First-principles data

* 3C-SiC, substitutional Sc on the Si site (ScSi), 3C phase, net charge 0, total spin 1/2, approximate point group C3v: PBEsol on HSE06 geometries total spin-up minus spin-down population of the C atoms 0.83 electrons, total spin-up minus spin-down population of the Sc atoms 0.10 electrons, total spin-up minus spin-down population of the Si atoms 0.07 electrons
* low quartz (SiO2), Li–C complex (Li_i–C_O), q = 0, S = 1/2, approximately C1 symmetry: DD-PBE0 on HSE06 geometries total spin-up minus spin-down population of the C atoms 0.84 electrons, total spin-up minus spin-down population of the Li atoms 0.00 electrons, total spin-up minus spin-down population of the O atoms 0.12 electrons, total spin-up minus spin-down population of the Si atoms 0.04 electrons